Computed values

[LDA] hexagonal GaInS3 (space group #169), phosphorus on the sulfur site (site 2 of 3), on 1 of 18 sublattice sites: total magnetic moment per cell = 1 μB, maximum local spin moment = 0.577 μB
[r2SCAN+D3(BJ)] orthorhombic BaO3Sn2 (space group #52), neutral tin vacancy, 24-site supercell (remark: doubtful): total magnetic moment per cell = 0.333 μB, maximum local spin moment = 0.078 μB
[r2SCAN] orthorhombic AlAsGa3P3 (space group #25), neutral gallium-on-arsenic antisite (next to 4 Al), 32-site supercell (remark: doubtful: the moment doesn't fit the electron count, so bands are partly filled on this k-mesh): total magnetic moment per cell = 1 μB, maximum local spin moment = 0.189 μB
[LDA] hexagonal Cs3PoSe (space group #174), arsenic on the polonium site (site 2 of 2), on 1 of 6 sublattice sites: total magnetic moment per cell = 1 μB, maximum local spin moment = 0.739 μB
[MS-B86bl] tetragonal FrRb3Se2 (space group #115), neutral francium vacancy, 24-site supercell: total magnetic moment per cell = 1 μB, maximum local spin moment = 0.077 μB
[r2SCAN] tetragonal zinc orthotitanate, arsenic on the zinc site (6-fold site), on 1 of 8 sublattice sites: total magnetic moment per cell = 1 μB, maximum local spin moment = 0.419 μB
[r2SCAN] zinc-blende InSb (space group F-43m), Sr substituting for In, 1 in 16 (remark: doubtful): total magnetic moment per cell = 0.219 μB, maximum local spin moment = 0.015 μB
[LDA+U] CsFeF4 (space group Pbcm), Co substituting for Fe, 12.5% Co (remark: not the ground state): total magnetic moment per cell = 39 μB, maximum local spin moment = 4.336 μB